Calculated properties

According to r²SCAN, the $\mathrm{N_{i}}$ defect in orthorhombic PbZrO$_{3}$ (remark: the guest may have taken a host atom's site) has a distance from the N atom to its nearest neighbour, Zr (charge -3) of 2.08 Å.